{"compound": "CrTaTi2W4", "space_group": "C2/m, #12", "method": "DFT-PBEsol", "density of states within about 0.4 eV of the Fermi level [states/eV per atom]": 1.076}
{"compound": "Al4GaN6Sc", "space_group": "P3m1, #156", "system": "O-for-N substitution (site 2 of 6), 1 out of 24", "method": "DFT-PBEsol", "substitution energy [eV]": -0.9}